Simulation summary

(010)-oriented orthorhombic B2MoSc surface (#38), 4.9 Å thick film by r²SCAN => DOS within ~0.2 eV of E_F 0.851 states/eV per atom
monoclinic Mo2NbSe4Te2 (#8), 2D slab, 1 ML by N12 => WF 4.76 eV
γ-Al4Cu9, neutral missing Al atom (11-fold site), 52-atom simulation cell, Al-rich chemical potentials by GGA-PBEsol (remark: doubtful) => formation energy 2.39 eV
(10-10)-oriented hexagonal Al3Ca3Ge2Pd surface (#189), 18.0 Å thick film by r²SCAN => surface formation energy 1.10 J m-2
tetragonal Au5Ti3 (#123) by GAM => net magnetization 0.15 μB per atom
(100)-oriented tetragonal AcAsOZn surface (#129), 8.3 Å thick film by HSE => calculated smallest direct gap 1.728 eV
(11-20)-oriented rhombohedral LaPSZn surface (#166), 4.3 Å thick film by HISS => calculated smallest direct gap 2.822 eV
tetragonal HfInPtRh (#119) by r²SCAN => DOS within ~0.2 eV of E_F 0.264 states/eV per atom, Fermi velocity averaged over the Fermi surface 3.491 10⁵ m/s